{"formula": "AlGaN2", "sg": "No. 31", "xc": "DFT (LDA)", "volume [Å³ per atom]": 10.6}
{"formula": "BiSbSe2Te", "sg": "No. 160", "xc": "PET-MAD-S 1.6+D3(BJ) (machine-learned potential)", "lowest optical phonon at the zone centre (negative if imaginary) [cm⁻¹]": 49.03}
{"formula": "HZO (HfZrO4)", "case": "2D form, uniaxial strain of +2% in the sheet plane, transverse to the shortest primitive vector, no Poisson relaxation", "xc": "DFT (PBEsol)", "ionization energy [eV]": 7.79}
{"formula": "AlGaNAs", "sg": "No. 25", "case": "lattice fixed to that of GaAlNP", "xc": "DFT (PBE)", "density of states at the Fermi level [states/eV per atom]": 0.149, "mean Fermi velocity [10⁵ m/s]": 3.347}
{"formula": "Nb3ZrSi2C6", "sg": "No. 156", "xc": "DFT (PBEsol)", "density of states within about 0.4 eV of the Fermi level [states/eV per atom]": 0.294}
{"formula": "CdSnF6", "sg": "R-3", "xc": "DFT (PBE)", "lowest optical phonon at the zone centre (negative if imaginary) [cm⁻¹]": 84.70, "mean electronic relative permittivity": 2.241, "long-wavelength refractive index (mean over directions)": 1.497, "birefringence (extraordinary less ordinary index)": 0.013}
{"formula": "RuMo", "sg": "No. 187", "case": "(0001) biaxial strain, ε_∥ = +2.4%, ε_⊥ = 0", "xc": "DFT (PBEsol)", "mean distance to the nearest neighbour [Å]": 2.732, "shortest distance from Ru to its first shell of neighbours [Å]": 2.732, "longest distance from Ru to its first shell of neighbours [Å]": 2.805}
{"formula": "AlGaSb2", "sg": "No. 160", "case": "under biaxial strain of -3% in the (0001) plane", "xc": "DFT (LDA)", "energy relative to the unstrained cell [meV/atom]": 22.03, "mean in-plane stress, positive in tension [GPa]": -4.193}